| Crystal | System | Theory | Remark | Electric quadrupole coupling constant C_Q of the ²H nucleus [MHz] | Asymmetry parameter of the nuclear quadrupole interaction |
|---|---|---|---|---|---|
| amorphous InGaZnO4 | H atom (of a hydroxyl; nearest O at 0.983 and 1.86 Å; its O has Ga at 1.95 Å (which has 4 O), In at 2.31 Å (5 O), In at 2.37 Å (5 O)) at interstitial H (charge +1; as a hydroxyl; nearest metals Ga at 2.4 Å, Ga at 2.6 Å, In at 2.7 Å, In at 2.8 Å and In at 2.8 Å) | LAK on r2SCAN geometries | such values missed their lab check, which had only other elements; a learned potential made the glass | 0.238 | 0.01 |